Computed values

Q: What does r2SCAN on r2SCAN+rVV10 geometries give for a Hf atom (in Cl2Hf; bonded to 2 Cl, and to 2 O of the surface) of the adsorbed product of the step O-H* + O-HfCl3* → (O)2HfCl2* + HCl (earlier: HfCl4 binds at O-H and loses Cl as HCl) on a-SiO2 functionalized with OH at 4.1 groups/nm² (coverage = 0.69/nm2) (remark: one small patch, and a learned potential made the glass; the surface is metastable, as it has a lower form; the product may have lower forms)?
A: The Bader charge of Hf (ground state) is 2.48 e, the Bader charge of Hf (with the core hole, counting its charge) is 2.57 e and the adsorbate's gain of Bader electrons with the core hole (which overstates the charge transfer) is 0.42.

Q: What does ωB97M(2)//PBE0-D3(BJ) give for the gas-phase reaction AlCl2(NEtMe) → AlHCl2 + MeN=CHMe (remark: not checked against measurements)?
A: The reaction enthalpy at 298 K is 164.0 kJ/mol.

Q: What does PBE0-D3(BJ)//ωB97X-D3(BJ) give for the gas-phase dissociative ionization e⁻ + TiCl(OMe)3 → TiCl(OMe)2 + OCH3⁺ (rearranged) + 2 e⁻ (remark: not checked against measurements)?
A: The thermochemical threshold energy at 0 K is 11.19 eV.

Q: What does HSE give for a molecule of O2 occupying an interstice in an amorphous oxide of Ga and Zn in the atomic ratio 5:1 (void-adjacent site where it sits as triplet O2 in charge state 0, neither O bonded to a metal) (remark: a learned potential made the glass; not checked against measurements, and a related check on crystals missed; one site in one model)?
A: The transition level below conduction band (0/-2) is 0.94 eV, the transition level below conduction band (0/-1) is 0.97 eV and the transition level below conduction band (-1/-2) is 0.92 eV.

Task: estimate the RPBE//rev-vdW-DF2 result for the dissociation of adsorbed SiClI3 into adsorbed SiI3 and Cl on Si/Ti-terminated C54 TiSi2(131) (a < b < c setting) (remark: it probably has a faster way to split; only an estimate, as no saddle converged; a reactant or product has no intact minimum).
Answer: energy of the transition state relative to the gas-phase reactant -0.81 eV

Q: What does rev-vdW-DF2 give for Al(N(CH3)2)2F* dissociation to Al(N(CH3)2)F* + N(CH3)2* on the Al/Co termination of CoAl(110) (remark: this method missed its lab check; the barrier may be far too high, as the path may not begin at the reactant's lowest pose)?
A: The activation barrier from the adsorbed reactant is 0.53 eV and the energy of the transition state relative to the gas-phase reactant is -2.06 eV.

Q: What does ωB97M-V/SMD//B3LYP-D4 give for aqueous-phase Si–N bond cleavage by H2O in the silicon nitride model cluster Si(NHSiH3)(OH)2-NHSiH3 (3 additional explicit water molecules, pure water, associative mechanism) (remark: this method missed its lab check; ωB97M-V's Si-N barriers are far below those from measured etch rates)?
A: The gas-phase electronic part of the Gibbs energy barrier at 25 °C is 38.2 kJ/mol, the continuum solvation part of the Gibbs energy barrier at 25 °C is -7.1 kJ/mol, the zero-point part of the Gibbs energy barrier at 25 °C is 7.0 kJ/mol, the thermal enthalpy part of the Gibbs energy barrier at 25 °C is -8.6 kJ/mol and the entropic (-TΔS) part of the Gibbs energy barrier at 25 °C is 64.3 kJ/mol.

Task: estimate the r2SCAN+rVV10//rev-vdW-DF2 result for PF2(a) → PF(a) + F(a) on the Si-terminated (112) face of the tetragonal polymorph of MoSi2 (remark: the same calculation in rev-vdW-DF2 missed its lab check).
Answer: activation barrier from the adsorbed reactant 0.76 eV

Q: What does B3LYP-D4/C-PCM with no outer waters give for the [Fe(C6H5O7)(OH)(H2O)2]⁻ anion in water (octahedral, sextet, ligand bound by 1 alcohol O and 2 carboxyl O, protonated at carboxyl O; ligand, in any protonation state: citrate)?
A: The bond length from Fe to the ligand's alcohol O is 1.937 Å, the shortest bond length from Fe to the ligand's carboxyl O is 2.055 Å, the longest bond length from Fe to the ligand's carboxyl O is 2.080 Å, the bond length from Fe to hydroxide is 1.881 Å, the shortest bond length from Fe to water is 2.177 Å and the longest bond length from Fe to water is 2.183 Å.

Task: estimate the rev-vdW-DF2 result for cyclo[CH(SiCl)CHCHCHCH]* → cyclo[CH(Si)CHCHCHCH]* + Cl* on Co/Si-terminated CoSi(100) (remark: this method missed its lab check; the saddle has no imaginary mode on a rigid slab; the saddle is mainly another motion than the bond's breaking).
Answer: activation barrier from the adsorbed reactant 0.52 eV

Q: What does r²SCAN give for an O atom (bonded to 4 Zn; 3.29 Å from the defect) at interstitial H (charge +1; as a hydroxyl; nearest metals Zn at 2.5 Å, Zn at 2.5 Å, Zn at 2.6 Å, Zn at 2.7 Å and Ga at 3.2 Å) in amorphous In-Ga-Zn oxide (In:Ga:Zn = 1:1:4) (remark: such values missed their lab check; a learned potential made the glass)?
A: The quadrupole coupling C_Q of ¹⁷O is -1.48 MHz and the field-gradient asymmetry η is 0.85.

Q: What does ωB97X-D3(BJ) give for the gas-phase protolysis ZnCl2 + HN(CH3)2 → Zn(N(CH3)2)Cl + HCl?
A: The Zn-N distance (new bond in the first product) is 1.80 Å, the Zn-N Mayer bond order (new bond in the first product) is 1.05, the Hirshfeld charge on the Zn in the first product is 0.55 e, the H-Cl distance (new bond in the second product) is 1.28 Å and the H-Cl Mayer bond order (new bond in the second product) is 0.99.

Q: What does RPBE//rev-vdW-DF2 give for adsorbed N atoms on the Si-terminated IrSi(011) facet (b < a < c setting) (periodic surface cell of 1.57 square nanometres) (remark: not checked against measurements; the surface itself rearranges)?
A: The mean formation energy per adsorbate (7.6 per nm², against N2(g)) is 1.03 eV.

Q: What does ωB97M-V/C-PCM//B3LYP-D4 give for Si–H oxidation in Si(SiH3)2F–H (Si cluster model) by CH3CO3H(aq) (multistep oxidation in 1 M etchant with 3 extra explicit solvent waters) (remark: this method missed its lab check)?
A: The Gibbs energy of the reactant complex relative to the separated reactants (25 °C) is 26.4 kJ/mol, the Gibbs energy of the first transition state relative to the separated reactants (Si-O forms and 2 H transfers, 25 °C) is 52.2 kJ/mol, the Gibbs energy of the intermediate relative to the separated reactants (adduct, 25 °C) is 52.1 kJ/mol, the Gibbs energy of the second transition state relative to the separated reactants (H-O forms, Si-H breaks, O-O breaks and H transfer, 25 °C) is 103.3 kJ/mol and the Gibbs energy of the product complex relative to the separated reactants (25 °C) is -412.5 kJ/mol.

Task: estimate the HSE result for a vacancy of C in 4H-SiC in P63mc (in its lowest form at each charge) (remark: not checked against measurements).
Answer: transition level above the valence band top at a hydrostatic volume change of -1.5% (+1/0) 1.737 eV, transition level above the valence band top at a hydrostatic volume change of +1.5% (+1/0) 1.776 eV, transition level above the valence band top at +2% biaxial strain in the (001) plane (+1/0) 1.720 eV, transition level above the valence band top at -1% strain under uniaxial stress along [100] in the most favourable orientation (+1/0) 1.615 eV and transition level above the valence band top at +1% strain under uniaxial stress along [100] in the most favourable orientation (+1/0) 1.697 eV

Task: estimate the rev-vdW-DF2 result for H(ads) on Ru(0001) with 1.9 C5H4Et(ads) per nm² already present (periodic surface cell of 1.59 square nanometres).
Answer: net Bader charge on the adsorbate -0.28 e, work function change on adsorption 0.00 eV and highest harmonic wavenumber of the adsorbate 1121 cm-1

Q: What does HSE06 on r2SCAN geometries give for an In atom (neighbours O at 2.07, 2.07, 2.11, 2.12 and 2.32 Å; nearest metal Zn at 2.96 Å; 5.73 Å from the defect) at an O vacancy holding one H (charge 0; as H on metal; the missing O was bonded to 2 In and 2 Zn; nearest metals In at 2.1 Å, Zn at 2.4 Å, In at 2.4 Å, Zn at 2.6 Å and Ga at 4.1 Å) in reduced-density amorphous InGaZnO4 (ρ = 5.24 g cm⁻³) (remark: a learned potential made the glass; this form is never the stable one in HSE06)?
A: The net s spin on the atom (in its PAW sphere) is 0.003 electrons, the net p spin on the atom (in its PAW sphere) is 0.001 electrons and the net d spin on the atom (in its PAW sphere) is 0.001 electrons.

Q: What does r²SCAN give for one oxygen atom captured by a single vacancy in tungsten in Im-3m, no. 229 (O adjacent to 5 W, relative to the vacancy-free host and O2 gas) (remark: not checked against measurements)?
A: The solution energy (without zero-point energy) is 1.13 eV and the solution energy (with zero-point energy) is 1.15 eV.

Task: estimate the r2SCAN+rVV10//rev-vdW-DF2 result for MoOI2(ads) → MoOI(ads) + I(ads) on the Mo(321) surface (remark: the same calculation in rev-vdW-DF2 missed its lab check; a bond is so stretched that an adsorbate may be little more than its pieces).
Answer: activation barrier from the adsorbed reactant 0.05 eV

Task: estimate the GGA-PBEsol result for the band of the antisymmetric C-H stretch of CH3 bonded to C (6 modes per cell) at the reacting site after the step N-H* + Hf(NEtMe)4 → N-Hf(NEtMe)3* + HNEtMe on β-Si3N4(0001) surface terminated with 6.0 NH2 and 6.0 NH per nm² (slab model with a cell area of 1.5 nm²) (remark: not checked against measurements; the product may have lower forms).
Answer: infrared intensity (per cell, field normal to the surface) 22 km/mol

Task: estimate the harmonic transition-state theory on rev-vdW-DF2 result for the reaction SiI3N(CH3)2* → SiI2N(CH3)2* + I* on Si-terminated tetragonal WSi2(112) (remark: this method missed its lab check on barriers).
Answer: log10 of the forward rate constant in s⁻¹ (200 °C) 11.1, log10 of the forward rate constant in s⁻¹ (300 °C) 11.4, log10 of the forward rate constant in s⁻¹ (400 °C) 11.6, log10 of the backward rate constant in s⁻¹ (300 °C, per site at unit coverages) -3.7 and log10 of the reaction probability per collision from the gas (300 °C) 0.0

Q: What does r2SCAN+rVV10 give for a single Ru adatom on Rh(111) (remark: this method missed its lab check on metal adatoms; functionals disagree on its spin; the slab's magnetism may be an artefact)?
A: The adsorption energy from the free atom (negative if bound) is -4.591 eV.

Q: What does RPBE//rev-vdW-DF2 give for Ta(NH3)Cl2 adsorbed on the N-terminated (10-11) surface of ε-TaN (remark: the same calculation in rev-vdW-DF2 missed its lab check)?
A: The formation energy (against Ta(s), HCl(g), NH3(g) and H2(g)) is -3.61 eV.

Q: What does CCSD(T)//ωB97X-D3(BJ) give for gaseous MgI2 (name: magnesium diiodide)?
A: The vertical ionization energy is 9.73 eV.

Q: What does r2SCAN+rVV10 on rev-vdW-DF2 geometries give for an ordered monolayer of the phosphonic acid C2H7O3P (R-PO(OH)2 → RPO3H* + ½ H2, R = ethyl) on bare TiN(100) (4.48 molecules per nm², 2 per cell) (remark: this kind of calculation missed its lab check; such changes were mostly too negative)?
A: The change in work function on coating is 0.55 eV.

Q: What does HSE06 on r2SCAN geometries give for heavily doped GaAs (F-43m) with 3.12% substitution of As by S ([S] = 6.9×10²⁰ cm⁻³) (periodically doped with neutral impurities, r2SCAN cell parameters from before doping, excluding SOC) (remark: not checked against measurements; the sampled k-points may miss some valleys)?
A: The Fermi level above the conduction band edge is 0.765 eV.

Q: What does ωB97M-V//ωB97X-D3(BJ) give for the gas-phase dissociative ionization e⁻ + BuPO3H2 → CH3CHCH2CH2P(O)(OH)2⁺ (rearranged) + H + 2 e⁻ (parent molecule: butylphosphonic acid) (remark: not checked against measurements)?
A: The thermochemical threshold energy at 0 K is 9.69 eV.

Task: estimate the r²SCAN result for Cl substituting for Si at the coincidence interface of Si-terminated CoSi2(111) with Ru(0001) (substituting on the most compressed Si site, one solute atom per 0.86 nm², matched at 7:13 surface cells, rotated by 5.2°, Ru strained by 2% and 2%) (remark: not checked against measurements; an idealized interface, with no sites tried inside the Ru).
Answer: segregation energy from a substitutional site in bulk CoSi2 (negative if bound) 0.20 eV

Task: estimate the HSE06 on r2SCAN geometries result for an O atom (bonded to 4 Zn; 3.45 Å from the defect) at interstitial H (charge -1; as H on metal; nearest metals Zn at 1.7 Å, Zn at 1.8 Å, In at 2.1 Å, Zn at 3.1 Å and Zn at 3.7 Å) in a-InZnO (In:Zn = 1:2) (remark: such values missed their lab check; a learned potential made the glass; usually not the lowest form at this charge).
Answer: quadrupole coupling C_Q of ¹⁷O 2.69 MHz

Q: What does RPBE ΔSCF on r2SCAN+rVV10 geometries give for an O atom (bonded to 2 H, and to Si of the surface) of intact adsorbed H2O on adsorbate-free CoSi2(111) cut to expose an intact Si-Co-Si sandwich layer (coverage = 0.91/nm2) (remark: not checked against measurements)?
A: The core-level O 1s binding-energy shift (relative to O bonded to 2 H in gaseous H2O, after adding the adsorbate-free surface's work function) is -0.82 eV.

Q: What does r2SCAN on r2SCAN+rVV10 geometries give for a surface Al atom (bonded to 6 Al, and to Cl of the adsorbate; 0.6 Å above the adsorbate-free surface's top heavy atom; one of 2 alike) beside the adsorbed product of the step MoCl4* → MoCl3* + Cl* (earlier: MoCl5 dissociates at its bond to Cl) on bare (111)-oriented aluminum surface (coverage = 0.91/nm2) (remark: the product may have lower forms)?
A: The Bader charge of Al (ground state) is 0.36 e, the Bader charge of Al (with the core hole, counting its charge) is -1.02 e and the range of the initial-state Al 2p3/2 shifts over the like atoms (highest less lowest) is 0.23 eV.

Q: What does r²SCAN give for the recoil ejection of S from the surface of monolayer of MoS2, with one top S in 16 missing (kick along the outward normal to the S atom, which has 3 S-Mo bonds to the surface and is outermost, 1.40 nm² cell at 0 K)?
A: The mean length of its S-Mo bonds to the surface (before the kick) is 2.41 Å, the Bader charge of the kicked S (before the kick) is -0.57 e and the mean Bader charge of the Mo bonded to it (before the kick) is 1.13 e.